Simulation summary

tetragonal RhTa4 (I4/m), (110) surface plane, 15.1 Å film by LDA → work function 4.28 eV
orthorhombic CdBeSe2 (Pmn21), (100) surface plane, 7.8 Å film by WC → ionization potential 5.97 eV
monoclinic BiLaLi2Se4 (P2/m), P-on-Se substitution (P_{Se}) (next to 2 Bi, 1 La and 3 Li), 1 in 16 by r2SCAN+D3(BJ) → substitution energy 2.48 eV
HfZr2S4Se2 (P3m1), La substituting for Hf, 1 in 4 by r2SCAN+D3(BJ) → lattice constant a 3.754 Å, lattice constant c 17.68 Å, mean distance from the doped site to its 6 nearest neighbours 2.833 Å, change in volume per atom 1.699 %
monoclinic RuK2Br6 (C2/m), (001) surface plane, 11.8 Å film by r²SCAN → net moment 0.22 μB per atom
Pt5Se2S2 (Pc) by GFN1-xTB (tight binding) → density of states within about 0.4 eV of the Fermi level 0.369 states/eV per atom
tetragonal Na3TaS4 (sodium tetrathiotantalate) (I-42m), vanadium-on-Ta substitution, 1 in 5 by HSE06 → lattice constant a 6.179 Å, lattice constant c 11.79 Å, mean distance from the doped site to its 4 nearest neighbours 2.140 Å, change in volume per atom -1.095 %
Mg5In2Sn2 (C2/m), (001) surface, 12.4 Å film by r²SCAN → work function 3.70 eV
trigonal VHf3C2As2 (P3m1), neutral Hf vacancy defect (Va_{Hf}) (site 1 of 3), 32-atom cell by r2SCAN+SOC → density of states within about 0.4 eV of the Fermi level 0.461 states/eV per atom
L10 CuAu (P4/mmm), Ag-on-Au substitution (Ag_{Au}), 12.5% Ag by OFR2 → density of states within about 0.4 eV of the Fermi level 0.292 states/eV per atom
monoclinic BiAt (C2/m), Se-on-Bi substitution (Se_{Bi}) (3-fold site), 1 in 12 by LDA (remark: doubtful) → substitution energy 0.01 eV
InSb (indium monoantimonide), (110) film, about 8 Å thick, with P for the outermost Sb by SCAN+rVV10 → work function 4.96 eV
trigonal PbScIO6 (P312), (11-20) surface plane, 8.1 Å film by HSEsol → ionization potential 8.06 eV
tetragonal AlV8 (I4/mmm), (110) surface plane, 18.9 Å film by r²SCAN → mean distance to the nearest neighbour 2.521 Å, distance between the film's outermost nuclei 16.89 Å, shortest distance between two atoms 2.446 Å
Sr2Au3Ga (Pmm2), neutral Au vacancy (next to 3 Au), 24-atom cell by PBEsol → density of states within about 0.4 eV of the Fermi level 0.513 states/eV per atom
monoclinic BiHfCa2O6 (C2/m) by r²SCAN (remark: doubtful: the average over energy may be far from the value at the Fermi level itself, and can even change the other way) → density of states within about 0.4 eV of the Fermi level 0.213 states/eV per atom
In2Sb2S3Te3 (Pm) by MGGAC → density of states within about 0.2 eV of the Fermi level 0.191 states/eV per atom
monoclinic HfPbK2Se4 (P2/m), neutral Hf vacancy defect (Vac_{Hf}), 32-atom cell, from the pure elements by r²SCAN → defect formation energy 6.74 eV
tetragonal ordered SrRhGe0.5Si0.5 (P4mm), neutral Sr vacancy defect (Vac_{Sr}) (next to 4 Rh and 4 Si), 24-atom cell, from the pure elements by r²SCAN → defect formation energy 2.59 eV
tetragonal PdRuLaSi2 (I-4m2), Ba-on-La substitution (Ba_{La}), 1 in 9 by r2SCAN+rVV10+SOC (remark: doubtful: it includes the strain energy of another functional's geometry) → substitution energy 1.66 eV
triclinic PbY3GeSi2 (P-1) by SOGGA (remark: doubtful: it includes the strain energy of another functional's geometry) → energy of formation -0.72 eV per atom
Sc8Te (P-62m), neutral C interstitial, 27-atom cell by MS-B86bl → density of states within about 0.4 eV of the Fermi level 0.975 states/eV per atom
orthorhombic ZnSiO3 (zinc metasilicate) (Ibam), Bi-on-Si substitution (Bi_{Si}), 1 in 8 by DD-RSH-CAM → theoretical gap between filled and empty levels 4.149 eV, net spin moment of the cell 1 μB, largest spin moment on one atom 0.280 μB
Hf2Zr3Se10 (C2/m), sheet, 1 layer by rVV10 → ionization potential 5.70 eV